r²SCAN+rVV10 gives NiSi2 in Pnnm (on the lattice of PtSi2) an electronic density of states near the Fermi level (within about 0.2 eV) of 0.378 states/eV per atom.

r²SCAN+rVV10 gives FeSi in P6/mmm, no. 191 an electronic density of states near the Fermi level (within about 0.2 eV) of 0.522 states/eV per atom and a largest atomic spin magnetic moment of 1.543 Bohr magnetons.